Calculated properties

2H-WSe<sub>2</sub> in P6<sub>3</sub>/mmc, No. 194, Ir<sub>W</sub> center by DFT-HSE06 -> nearest-neighbor Ir-Se distance (charge state +1) 2.44 Å, distance of the Ir atom from the lattice site, charge +1 0.30 Å, nearest-neighbor Ir-Se distance (charge state 0) 2.44 Å, distance of the Ir atom from the lattice site, charge 0 0.31 Å, nearest-neighbor Ir-Se distance (charge state -1) 2.40 Å, distance of the Ir atom from the lattice site, charge -1 0.64 Å
interstitial H in a-InGaZnO<sub>4</sub> at a reduced density of 5.24 g/cm³, site average by DFT-r2SCAN (remark: a learned potential made the glass; not checked against measurements; the RPA puts such levels lower in energy) -> (+1/-1) transition level below the conduction band minimum (only hydride configurations counted for charge -1) -0.92 eV